compound & system & theory & remark & shortest bond length F-La (to the surface) [Å] & longest bond length F-La (to the surface) [Å] & height above the adsorbate-free surface's top heavy atom [Å] \\
\hline
clean (0001) surface of hexagonal La$_2$O$_3$ & F atom (bonded to 2 La of the surface) of reacted ClF3 (split into ClF (on La) and 2 × F (on La)), 0.83 nm⁻² coverage & r2SCAN+rVV10 & other products may be lower & 2.47 & 2.49 & 0.9 \\